Simulation summary

tetragonal zirconia, (100) surface, 10.8 Å film by PBE (remark: doubtful: it includes the strain energy of another functional's geometry) => surface energy 1.3 J/m²; vs experimental value: ZrO2 (tetragonal, P42/nmc): mean surface energy 0.9 J/m² (powder, nanostructure, surface enthalpy, nanocrystalline, area from XRD crystallite size, oxide melt solution calorimetry)
LiCoAs [P4/nmm], (100) surface, 9.4 Å film by PBE => surface energy 1.1 J/m²
CuPt-ordered InGaSb2, (11-20) surface, 9.1 Å film by PBE+D3(BJ) (remark: doubtful: it includes the strain energy of another functional's geometry) => surface energy 0.5 J/m²
NiIrSi2 [Pmn21], (100) surface, 3.4 Å film by PBEsol => surface energy 2.1 J/m²
WMo [Imma], (010) surface, 8.9 Å film by PBE (remark: doubtful: it includes the strain energy of another functional's geometry) => surface energy 3.1 J/m²
TaAg [P4/nmm], (001) surface, 12.1 Å film by WC (remark: doubtful: it includes the strain energy of another functional's geometry) => surface energy 4.1 J/m²
Na2PdC2 [P-3m1], (11-20) surface, 6.7 Å film by PBEsol => surface energy 0.5 J/m²
chalcopyrite silver indium selenide, (110) surface, 8.8 Å film by PBE => surface energy 0.3 J/m²